PET-MAD-S 1.6 (machine-learned potential) predicts that TaV2B6 in R-3m has an energy of formation of -0.76 eV/atom.

GGA-PBE gives a neutral Cu interstitial in Lu2TaNbO8 in P2 (24-atom cell) a net spin moment of the cell of 1.001 μB and a largest spin moment on one atom of 0.614 μB.

GGA-PBEsol gives a (100)-oriented surface of NiPdSi2 in P2_1 (4.5 Å thin film) a density of states within about 0.2 eV of the Fermi level of 0.413 states/eV per atom.

r²SCAN gives PbGe in F-43m (remark: doubtful: it includes the strain energy of another functional's geometry) an energy of formation of 0.25 eV/atom.